| compound | space group | system | theory | total magnetic moment per atom [μB/atom] |
|---|---|---|---|---|
| Ni3In | Pm-3m | +1.8% shear strain between [110] and [001] | TPSS | 0.20 |